Simulation summary

1. dimanganese arsenide (Mn2As) (P4/nmm): r2SCAN+rVV10 density ρ 6.78 g/cm³, decomposition energy ΔE_d (compound minus competing phases) -42 meV atom⁻¹, cohesion energy 3.71 eV/atom, electronic density of states at the Fermi level N(E_F) 0.36 per eV per atom
2. Ba2Mn2AuP3 (P3m1): r2SCAN+rVV10 density ρ 5.89 g/cm³, cohesion energy 4.19 eV/atom, electronic density of states at the Fermi level N(E_F) 0.142 per eV per atom
3. silicon carbide (SiC) (Amm2): r2SCAN+rVV10 density ρ 2.34 g/cm³, decomposition energy ΔE_d (compound minus competing phases) 482 meV atom⁻¹, cohesion energy 6.10 eV/atom, electronic density of states at the Fermi level N(E_F) 0.05 per eV per atom; vs lab value: SiC (3C, F-43m): cohesive energy = 1239.9 kJ/mol (298 K, enthalpy of atomisation from thermochemical data); SiC (4H, P63mc): density = 3.21 g/cm³
4. K3P4N6F4(PF6) (R-3): r²SCAN density ρ 2.78 g/cm³, decomposition energy ΔE_d (compound minus competing phases) 22 meV atom⁻¹, cohesion energy 4.37 eV/atom